Computed values

| formula | symmetry | system | expt. | theory | remark | result |
|---|---|---|---|---|---|---|
| ordered Cs0.5K1.5Se3 | Cm, monoclinic | - | - | PBE | doubtful | low-frequency dielectric constant 10.1 |
| Zn2GaAl3O8 | Cm | neutral Zn vacancy (site 2 of 2), 28-atom cell, from the pure elements | - | SevenNet-0 (machine-learned potential) | - | E_form 5.23 eV |
| HfSi2N4 | I-42d | - | - | HSE06@PBE | - | calculated band-gap energy 4.28 eV |
| HgZnSe2 | P3m1 | (11-20) surface, 4.2 Å film | - | PBE | - | calculated band-gap energy 1.92 eV |
| MgO (magnesium monoxide) | Fm-3m, cubic | (110) surface plane, d_slab = 8.9 Å | bulk MgO (Fm-3m): band gap 7.7 eV (approximate) | HSE06@PBE | - | calculated direct band gap 3.670 eV |
| B1 magnesium telluride(110) | - | d_slab = 8.4 Å | - | r2SCAN | - | EA 3.72 eV |
| WO2 (tungsten(IV) oxide) | - | (100)-oriented film, thickness ~10 Å, S replacing the outermost O atoms | - | PBEsol | - | ⟨dNN⟩ 1.999 Å; geometric thickness (center to center of the outermost atoms) 10.96 Å; distance from a substituted site to the nearest host atom in the film 2.271 Å |
| zinc-blende aluminum monophosphide(110) | F-43m, cubic | d_slab = 5.8 Å | - | HSE06 | - | VBM depth below vacuum 6.07 eV |
| BiSbTe3 | R3m | sheet, 1 layer | - | LDA | - | VBM depth below vacuum 5.13 eV |
| WZ aluminium arsenide(10-10) | - | d_slab = 17.4 Å | AlAs (F-43m): ionisation energy 6 eV | SCAN | - | VBM depth below vacuum 5.58 eV |
| CdI2-type MgBr2 | P-3m1 | sheet, 4 layers | - | PBE+D3(BJ) | - | ⟨dNN⟩ 2.671 Å; geometric thickness (center to center of the outermost atoms) 21.82 Å; mean interlayer distance 6.264 Å |
| CsCl-type CdSr | - | Zr dopant on a Sr site (Zr_{Sr}), 6.25% Zr-doped | - | PBE | - | density of states within about 0.4 eV of the Fermi energy 0.766 states/eV per atom |
| SnGe2N4 | R3m, rhombohedral | Al dopant on a Ge site (Al_{Ge}) (4-fold site), substituted fraction x = 1/8 | - | PBEsol | - | total spin magnetic moment of the cell 0.998 μ_B; maximum site-projected spin moment 0.070 μ_B |
| wurtzite GaN | P63mc | neutral Ga vacancy, 36-atom cell, Ga-rich | - | PBE | doubtful: it includes the strain energy of another functional's geometry | E_form 7.41 eV |
| 3R-MoTe2 | R3m | sheet, 2 layers | - | rVV10 | - | cleaving energy 0.46 J m⁻² |
| Zr2TiN3 | I4/mmm | neutral Zr vacancy, 30-atom cell | - | r2SCAN | - | mean outward relaxation of the nearest neighbours around the defect 0.098 Å; largest displacement of a host atom 0.171 Å |
| NbAlN2 | P-3m1 | - | - | LDA | - | density of states within about 0.2 eV of the Fermi energy 0.278 states/eV per atom |
| TiNbO4 | - | (100) film, about 13 Å thick ({110} on the underlying tetragonal axes), with Se for the outermost O | - | PBEsol | - | net spin moment 0.04 Bohr magnetons per atom |
| In2GaP3 | I-4m2 | - | - | HSE06@PBE | - | calculated band-gap energy 1.34 eV |
| NaCl-type tin antimonide(001) | - | d_slab = 15.5 Å | - | PET-OMat-S (machine-learned potential) | - | surface energy 0.23 J m⁻² |
| PtSTe | P3m1, trigonal | freestanding sheet, 1L | - | PBE+D3(BJ) | - | cleaving energy 0.94 J m⁻² |
| CaCl2-type CaBr2 | Pnnm | (001) surface, 10.8 Å film | - | PBE+D3(BJ) | - | VBM depth below vacuum 6.30 eV |
| InBiSb2Te6 | Imm2, orthorhombic | - | - | SCAN | - | density of states within about 0.4 eV of the Fermi energy 0.432 states/eV per atom |
| Si2CGe | P3m1, trigonal | - | - | PBEsol | - | cell length a 3.417 Å; length of lattice vector c 11.82 Å |
| rutile vanadium(IV) oxide | P42/mnm, tetragonal | - | - | LDA | - | density of states within about 0.2 eV of the Fermi energy 0.528 states/eV per atom; DOS spin polarization near EF 75.07 %; maximum site-projected spin moment 1.080 μ_B |
| HfN (hafnium(III) nitride) | P63/mmc, hexagonal | (0001) biaxial strain, ε∥ = -3% | - | r2SCAN | - | density of states within about 0.4 eV of the Fermi energy 0.259 states/eV per atom |
| ordered W0.5Mo0.5S1.75Te0.25 | P3m1, trigonal | Nb dopant on a W site (Nb_{W}) (next to 6 S), substituted fraction x = 1/6 | - | PBE+D3(BJ) | - | cell length a 3.207 Å; length of lattice vector c 24.42 Å; average distance from the impurity site to the 6 nearest atoms 2.449 Å; ΔV_atom/V_atom 0.275 % |
| Cu4Al3 | R-3m | (11-20) surface, 6.7 Å film | - | PBEsol | - | density of states within about 0.2 eV of the Fermi energy 0.341 states/eV per atom |
| ordered Ba0.75Ca0.25H2 | Pm-3m, cubic | neutral Ca antisite on the Ba site (Ca_{Ba}), vs. pure elements, 48 atoms/cell | - | r2SCAN | doubtful: it includes the strain energy of another functional's geometry | E_form 0.12 eV |
| ZrTaS4 | P2/m, monoclinic | neutral missing Ta atom (V_{Ta}), vs. pure elements, 24 atoms/cell | - | PBE+D3(BJ) | - | E_form 4.75 eV |
| ordered Cs1.5Rb0.5PtCl6 | P-4m2, tetragonal | - | - | PBE | - | vt (polycrystal) 1.153 km/s; θD^el 120.1 K |
| ordered In0.5Ga0.5P0.75As0.25 | Pmm2, orthorhombic | Ge dopant on a P site (Ge_{P}) (site 2 of 2), 8.33% Ge-doped | - | PBE+D3 | - | calculated max. energy gap near EF 0.342 eV; calculated HOMO-LUMO gap 0.000 eV |